According to DFT (r2SCAN), lateral In diffusion within the coincidence-lattice interface of Ir(111) on Ti-terminated TiN(111) (16:13 lattice match, 13.9° rotation, strains of 0.8% and 0.8% in TiN) (remark: this method missed its lab check; an idealized interface; metastable, as the host can rebuild around the defect) has an energy of the segregated solute minus that at its most stable site in bulk Ir of -0.41 eV.

According to RPBE on r²SCAN geometries, Cr diffusion by exchange with a vacancy in cubic RuAl [Pm-3m] (substitutional on the Ru site, paired with V_Ru) (remark: the same calculation in r2SCAN missed its lab check; an upper bound) has an extrinsic diffusion activation energy (fixed vacancy concentration) of 2.00 eV.

According to HISS + one-dimensional multiphonon theory with HSE06 coupling, an Al vacancy in θ-Al₂O₃ (4-fold O-coordinated Al site, mean distance 1.77 Å, total magnetic moment 3 μB for q = +2 and 2 μB for q = +1) (remark: the same atoms are lower as another defect; the spin is unsure; the repulsion is overstated; such values missed their lab check badly, and real capture can be far faster) has a hole-capture cross section of the +1 charge state at 300 K, direct multiphonon process of 5.1e-23 cm².

At the DFT (PBEsol) level, the band of the rock of CH3 bonded to Si (the 2nd highest in wavenumber of 3 such; one mode per cell) at the reacting site after the step O-H* + SiMe3(NEt2) → O-SiMe2(NEt2)* + CH4 on amorphous SiO₂ with 4.1 OH/nm² (simulation cell of 1.5 nm²) (remark: not checked against measurements; one small patch, and a learned potential made the glass; the product may have lower forms) shows a surface-normal component of the infrared intensity per cell of 11 km/mol.

At the HSE06 on r²SCAN geometries level, an O atom (bonded to 2 In and 2 Zn; to 3 In and 2 Zn without the defect; 2.58 Å from the defect) at an O vacancy holding two H (charge +2; as one H on metal and a hydroxyl; the missing O was bonded to 1 In, 1 Ga and 1 Zn; nearest metals Zn at 1.9 Å, Ga at 1.9 Å, In at 2.3 Å, Ga at 3.3 Å and In at 3.7 Å) in amorphous InGaZnO_x (In/Ga/Zn molar ratio 3/2/1) (remark: such values missed their lab check; a learned potential made the glass) shows a ¹⁷O NMR quadrupolar coupling parameter C_Q of -1.47 MHz.

According to HSE06 on r²SCAN geometries, Ge on As's site at the B core of the 30° Shockley partial in BAs [F-43m] (Burgers vector 1/6⟨112⟩, line along ⟨110⟩, glide plane (111), core structure: glide set, with its core atoms paired along the line, one defect per 13.5 Å of line) (remark: not checked against measurements; includes the potential of a charged line, which depends on the cell) has a charge transition level ε(0/-1) at the dislocation core, relative to the bulk VBM of 0.27 eV.

At the DFT (r2SCAN) level, a Zn atom (bonded to 4 O; 2.47 Å from the defect) at interstitial H (charge +1; as a hydroxyl; nearest metals Zn at 2.4 Å, Zn at 2.5 Å, Zn at 2.7 Å, In at 2.8 Å and Zn at 3.0 Å) in In-Zn-O in the amorphous phase (In:Zn at. ratio 1:3) (remark: not checked against measurements; a learned potential made the glass; without the cell's charged background, about 0.2 eV higher per unit of positive charge; with the core hole its sign may differ) shows an initial-state Zn 1s binding energy relative to the average for zinc in the defect-free film of 0.29 eV and an initial-state Zn 1s core-level binding energy shift relative to the same atom in the defect-free structure of 0.36 eV.

According to r²SCAN-D4//ωB97X-D3(BJ), the gas-phase ion-pair formation e⁻ + V(NtBu)H3 → V(NtBu)H2⁺ (rearranged) + H⁻ + e⁻ (remark: not checked against measurements; the double hybrid and the other functionals disagree) has a thermochemical onset at 0 K of 7.99 eV.

According to r²SCAN on HSE06 geometries, a defect pair of a Mg atom occupying a Hf lattice site and a Ti atom occupying a Hf lattice site in monoclinic HfO₂ [P2₁/c] (charge -1, spin 1/2, about C1 symmetry, nucleus: Mg with 6 O at 2.09 to 2.28 Å, part of the defect, 2.16 Å from the atom with the most spin) (remark: this charge is never the stable one) has an e²qQ/h for ²⁵Mg of -5.78 MHz and a site spin magnetisation (Voronoi-cell integration) of -0.004 electrons.

According to DFT (r2SCAN), an O atom (bonded to 2 Ga and 1 Zn; 2.68 Å from the defect) at an O vacancy holding two H (charge +2; as one H on metal and a hydroxyl; the missing O was bonded to 2 Ga and 1 Zn; nearest metals Ga at 1.8 Å, Ga at 1.9 Å, Zn at 2.6 Å, Zn at 3.2 Å and Ga at 3.4 Å) in amorphous InGaZnO_x (In/Ga/Zn molar ratio 1/3/6) (remark: such values missed their lab check; a learned potential made the glass) has a ¹⁷O NMR quadrupolar coupling parameter C_Q of 5.94 MHz and a ηQ of 0.58.

At the ωB97M-V/C-PCM//B3LYP-D4 level, the aqueous cleavage of the Si-O bond of Si(OSiH3)(OH)2-OSiH3 (a cluster model of SiO2) by HF2⁻ (2 further explicit waters, etchant at 1 mol/L, associative path) (remark: this method missed its lab check; in ωB97M-V/SMD it lies below a neighboring minimum, so is no barrier from that side) shows a free energy of the hydrogen-transfer transition state TS2 with respect to the isolated reactants at 25 °C of 33.0 kJ mol⁻¹.

According to TASK, O interstitial (O_i) near the interface, o-Hf₀.₅Zr₀.₅O₂(100) on a-SiO₂ (0.4 Å into the orthorhombic Hf0.5Zr0.5O2 from interface 1, bonded to 1 Hf + 2 O at charge +2, bonded to 1 Hf + 1 Si + 1 Zr at charge -2) (remark: one site in one model; the defect moves or rebonds away from this site; its depth differs with its charge; the same calculation in HSE06 missed its lab check) has a disproportionation energy U_eff for 2 D^q → D^(q+1) + D^(q−1), q = +1 of 0.67 eV and a disproportionation energy U_eff for 2 D^q → D^(q+1) + D^(q−1), q = 0 of 0.89 eV.